With ωB97X-D3(BJ), we obtain for the exchange reaction Al(CH3)2Cl(g) + SiH2Cl2(g) → AlH(CH3)Cl(g) + SiHCl2CH3(g) an entropy of activation at 298 K and 1 bar (singlet pathway, from separated reactants) of -191.8 J/(mol K) and a ZPE(TS) − ΣZPE(isolated reactants) for the singlet path of 10.6 kJ mol⁻¹.
Calculations on the gas-phase reaction Ru(dmbd)(CO)2 + C6H5OH → RuH(OC6H5)(dmbd)(CO)2 (second reactant: a molecular model of a phenolic hydroxyl; surface modeled: an oxidised carbon mask, or a resist; dmbd: 2,3-dimethylbutadiene) with ωB97X-D3(BJ) yield an entropy of activation at 298 K and 1 bar (singlet pathway, from separated reactants) of -192.6 J/(mol K) and a ZPE(TS) − ΣZPE(isolated reactants) for the singlet path of -9.0 kJ mol⁻¹.
With ωB97X-D3(BJ), we obtain for SiH2I2 + Si2H6 → SiH3SiHI2 + SiH4 (silylation, gas phase) an entropy of activation at 298 K and 1 bar (singlet pathway, from separated reactants) of -172.6 J/(mol K) and a ZPE(TS) − ΣZPE(isolated reactants) for the singlet path of 8.4 kJ mol⁻¹.
Calculations on the gas-phase conversion of TaBr5 to TaBr4Cl via protonolysis by HCl with release of HBr with ωB97X-D3(BJ) yield an entropy of activation at 298 K and 1 bar (singlet pathway, from separated reactants) of -143.0 J/(mol K) and a ZPE(TS) − ΣZPE(isolated reactants) for the singlet path of -3.5 kJ mol⁻¹.
Calculations on the gas-phase oxidative addition WCp2 + NH3 → WH(NH2)Cp2 with ωB97X-D3(BJ) yield a ΔS‡(298 K, 1 bar) from separated reactants on the triplet surface of -144.8 J/(mol K) and a ZPE(TS) − ZPE(separated reactants) for the triplet channel of -3.6 kJ mol⁻¹.
With ωB97X-D3(BJ), we obtain for SnCl4 + SiH4 → Sn(SiH3)Cl3 + HCl (silylation, gas phase) an entropy of activation at 298 K and 1 bar (singlet pathway, from separated reactants) of -123.5 J/(mol K) and a ZPE(TS) − ΣZPE(isolated reactants) for the singlet path of -4.1 kJ mol⁻¹.
With ωB97X-D3(BJ), we obtain for the gas-phase reaction MoH2Cp2 + Si(NH2)4 → MoH(NH2)Cp2 + SiH(NH2)3 (second reactant: a molecular model of an amino group; surface modeled: silicon nitride) an entropy of activation at 298 K and 1 bar (singlet pathway, from separated reactants) of -190.6 J/(mol K) and a ZPE(TS) − ΣZPE(isolated reactants) for the singlet path of 9.3 kJ mol⁻¹.
Calculations on the gas-phase reaction MoOCl4 + Si(OH)(CH3)(OSiH3)2 → MoO(OSi(CH3)(OSiH3)2)Cl3 + HCl (second reactant: a molecular model of a silanol beside a methyl; surface modeled: a low-k organosilicate) with ωB97X-D3(BJ) yield an entropy of activation at 298 K and 1 bar (singlet pathway, from separated reactants) of -212.0 J/(mol K) and a ZPE(TS) − ΣZPE(isolated reactants) for the singlet path of -6.7 kJ mol⁻¹.
Calculations on the gas-phase silylation TiBr4 + Si2H6 → Ti(SiH3)Br3 + SiH3Br with ωB97X-D3(BJ) yield an entropy of activation at 298 K and 1 bar (singlet pathway, from separated reactants) of -166.2 J/(mol K) and a ZPE(TS) − ΣZPE(isolated reactants) for the singlet path of 6.6 kJ mol⁻¹.
With ωB97X-D3(BJ), we obtain for the gas-phase oxidative addition NbCp(CO)3 + Si2H6 → Nb(SiH3)2Cp(CO)3 an entropy of activation at 298 K and 1 bar (singlet pathway, from separated reactants) of -183.5 J/(mol K) and a ZPE(TS) − ΣZPE(isolated reactants) for the singlet path of 7.2 kJ mol⁻¹.
With ωB97X-D3(BJ), we obtain for SiH2I2 + Si2H6 → SiH3SiH2I + SiH3I (silylation, gas phase) an entropy of activation at 298 K and 1 bar (singlet pathway, from separated reactants) of -165.2 J/(mol K) and a ZPE(TS) − ΣZPE(isolated reactants) for the singlet path of 7.2 kJ mol⁻¹.
Calculations on the gas-phase ligand exchange MoO2I2 + Si2H6 → MoH(O)2I + SiH3SiH2I with ωB97X-D3(BJ) yield an entropy of activation at 298 K and 1 bar (singlet pathway, from separated reactants) of -163.8 J/(mol K) and a ZPE(TS) − ΣZPE(isolated reactants) for the singlet path of 3.6 kJ mol⁻¹.
Calculations on the gas-phase reaction CH3CH2OH + Si(OCH3)(OSiH3)3 → Si(OH)(OSiH3)3 + CH3CH2OCH3 (second reactant: a molecular model of a methoxy group; surface modeled: silica) with ωB97X-D3(BJ) yield an entropy of activation at 298 K and 1 bar (singlet pathway, from separated reactants) of -185.9 J/(mol K) and a ZPE(TS) − ΣZPE(isolated reactants) for the singlet path of -1.4 kJ mol⁻¹.
Calculations on the gas-phase oxidative addition Rh(C2H4)(acac) + NH3 → RhH(C2H4)(acac)(NH2) (acac: acetylacetonate) with ωB97X-D3(BJ) yield an entropy of activation at 298 K and 1 bar (singlet pathway, from separated reactants) of -156.0 J/(mol K) and a ZPE(TS) − ΣZPE(isolated reactants) for the singlet path of 0.1 kJ mol⁻¹.
Calculations on the gas-phase reaction Al(CH3)3 + Si(OOH)(OSiH3)3 → Al(OOSi(OSiH3)3)(CH3)2 + CH4 (second reactant: a molecular model of a hydroperoxide; surface modeled: silica) with ωB97X-D3(BJ) (remark: another of the model's groups binds in the highest saddle, which may lie too low) yield an entropy of activation at 298 K and 1 bar (singlet pathway, from separated reactants) of -219.5 J/(mol K) and a ZPE(TS) − ΣZPE(isolated reactants) for the singlet path of -1.0 kJ mol⁻¹.
With ωB97X-D3(BJ), we obtain for the gas-phase protolysis Rh(acac)3 + HI → Rh(acac)2I + Hacac (Hacac: acetylacetone (enol), acac: acetylacetonate) an entropy of activation at 298 K and 1 bar (singlet pathway, from separated reactants) of -143.7 J/(mol K) and a ZPE(TS) − ΣZPE(isolated reactants) for the singlet path of 14.0 kJ mol⁻¹.